Simulation summary

Formula	Space group	System	Method	Minimum K–As interatomic distance in charge state +1 [Å]	Magnitude of the K displacement from its lattice site for defect charge +1 [Å]	Minimum K–As interatomic distance in charge state 0 [Å]	Magnitude of the K displacement from its lattice site for defect charge 0 [Å]	Minimum K–As interatomic distance in charge state -1 [Å]	Magnitude of the K displacement from its lattice site for defect charge -1 [Å]
Al4AsSb3	#215	potassium-for-aluminum substitution (KAl), an ordered alloy	DD-RSH-CAM	3.06	1.19	2.97	0.99	2.94	1.03